2H-gallium(III) arsenide, -2.25% strain along [11-20], no Poisson relaxation by bond-order (force field) -> strain energy E$_{s}$ 4.858 meV atom⁻¹, applied uniaxial stress (σ > 0 for tension) -3.083 GPa
L12 Pd$_{3}$Fe, (001) biaxial strain, ε = +1.2% by PET-OMat-S (machine-learned potential) -> strain energy E$_{s}$ 2.218 meV atom⁻¹, avg. in-plane stress (+ = tension) 1.969 GPa
RuNiSi$_{2}$ in P2$_{1}$, monoclinic, -0.8% uniaxial strain parallel to [001] by DFT-PBEsol -> strain energy E$_{s}$ 0.666 meV atom⁻¹, applied uniaxial stress (σ > 0 for tension) -2.128 GPa
bismuth telluride chloride, two-dimensional structure, ε$_{xx}$ = +1.6%, other strain components zero, x ∥ shortest lattice vector by DFT-PBEsol -> strain energy E$_{s}$ 0.834 meV atom⁻¹, σ$_{2D}$ (uniaxial, tensile positive) 0.479 N/m
Ba$_{2}$ZrTiO$_{6}$ in P4/mmm, tetragonal, +1% uniaxial strain parallel to [001] by DFT-PBE -> strain energy E$_{s}$ 0.972 meV atom⁻¹, applied uniaxial stress (σ > 0 for tension) 2.269 GPa
Cu$_{2}$InGaO$_{4}$ in P-3m1, trigonal, (0001) biaxial strain, ε = +2.4% by MACE-MPA-0 (machine-learned potential) -> strain energy E$_{s}$ 9.681 meV atom⁻¹, avg. in-plane stress (+ = tension) 4.773 GPa
CuZn in R-3m, +2.25% biaxial strain in the (0001) plane, other dimensions held by DFT-PBEsol (remark: doubtful) -> strain energy E$_{s}$ 11.28 meV atom⁻¹
GaAl2B2N5 in R3m, -1.2% uniaxial strain along [0001] by DFT-PBE -> strain energy E$_{s}$ 2.351 meV atom⁻¹, applied uniaxial stress (σ > 0 for tension) -6.815 GPa
GeSiO$_{4}$ in C2, monoclinic, -3% uniaxial strain parallel to [001] by DFT-PBE -> strain energy E$_{s}$ 2.604 meV atom⁻¹, applied uniaxial stress (σ > 0 for tension) -1.589 GPa
NbMoO$_{5}$ in Amm2, orthorhombic, under biaxial strain of +2.4% in the (001) plane, other dimensions fixed by DFT-PBEsol (remark: doubtful) -> strain energy E$_{s}$ 25.24 meV atom⁻¹
Sn$_{3}$C$_{2}$Ge in I-4m2, tetragonal, +1.5% strain along [110], no Poisson relaxation by DFT-PBEsol -> strain energy E$_{s}$ 1.991 meV atom⁻¹, applied uniaxial stress (σ > 0 for tension) 2.168 GPa
boron nitride, two-dimensional structure, -2.4% uniaxial strain along the shortest lattice vector by HSEsol (remark: doubtful: it includes the strain energy of another functional's geometry) -> strain energy E$_{s}$ 4.099 meV atom⁻¹
aluminium niobate in Cmmm, orthorhombic, +1% uniaxial strain parallel to [001] by DFT (LDA) -> strain energy E$_{s}$ 1.234 meV atom⁻¹, applied uniaxial stress (σ > 0 for tension) 4.119 GPa
Ge$_{7}$Si$_{3}$ in R3m, rhombohedral, -1% uniaxial strain parallel to [11-20] by Tersoff (force field) -> strain energy E$_{s}$ 0.980 meV atom⁻¹, applied uniaxial stress (σ > 0 for tension) -1.434 GPa
Ge$_{3}$Si$_{3}$N$_{8}$ in Pm, monoclinic, (100) biaxial strain, ε = +1.2% by MACE-MPA-0 (machine-learned potential) -> strain energy E$_{s}$ 3.647 meV atom⁻¹, avg. in-plane stress (+ = tension) 4.168 GPa
Sb$_{2}$STe$_{2}$, two-dimensional structure, +2.25% in-plane biaxial strain by LAK -> strain energy E$_{s}$ 7.527 meV atom⁻¹, average in-plane stress (tensile positive) 1.677 N/m